compound	symmetry	system	method	work function φ [eV]
TaAu	P4/mmm	(100) surface	DFT-r2SCAN	4.70
Ga₈IrLu₂(113) slab	P4/mmm, no. 123	-	DFT-r2SCAN	4.35
Nb₃S₂(001) slab	I4/mmm, no. 139	-	DFT-r2SCAN	4.12
VFeAs2	P21/m	(210) surface	DFT-r2SCAN	4.66
P₃Pt₇Sr₂Zn(116) slab	I4̄m2, no. 119	-	DFT-r2SCAN	4.12
L21 Co₂GaNb(331) slab	-	-	r2SCAN+rVV10	4.55
BSi₃V₅(101̄0) slab	P6₃/mcm, no. 193	-	DFT-r2SCAN	4.74
Cd₂LaPd(130) slab	Cmcm, no. 63	-	DFT-r2SCAN	3.58